Within DFT (PBEsol), InAs (indium arsenide) in F4̄3m (under uniaxial tension along [211], all other stress components relaxed) (remark: the same calculation in r2SCAN missed its lab check) is found to have an ideal tensile strength (first maximum of the true stress) of 10.2 GPa.